DFT results

Si(100)-2×1:H, with a single H on every dimer atom, reaction Si-H* + HfI4 → Si-I* + HfHI3, 1.18 nm² periodic slab, gas held at 10 Pa by transition-state theory on optB88-vdW//r2SCAN+rVV10 (remark: r2SCAN+rVV10 missed its lab check on sticking probabilities) → log10 of the net rate per site in s⁻¹, ignoring competing reactions (150 °C) -7.0, log10 of the net rate per site in s⁻¹, ignoring competing reactions (250 °C) -5.9, log10 of the net rate per site in s⁻¹, ignoring competing reactions (350 °C) -5.2, log10 of the net rate per site in s⁻¹, ignoring competing reactions (450 °C) -4.7
amorphous SiO2 with 4.1×10¹⁴ OH/cm², reaction O-H* + HfCp(NMe2)3 → O-Hf(C5H5)(NMe2)2* + HNMe2 (HfCp(NMe2)3 = (cyclopentadienyl)tris(dimethylamido)hafnium), 1.45 nm² periodic slab, gas held at 10 Pa by transition-state theory on r2SCAN+rVV10 (remark: this method missed its lab check on sticking probabilities; one patch of a glass that a learned potential made; the slab has a lower form) → log10 of the net rate per site in s⁻¹, ignoring competing reactions (150 °C) 4.1, log10 of the net rate per site in s⁻¹, ignoring competing reactions (250 °C) 4.1, log10 of the net rate per site in s⁻¹, ignoring competing reactions (350 °C) 4.0, log10 of the net rate per site in s⁻¹, ignoring competing reactions (450 °C) 3.9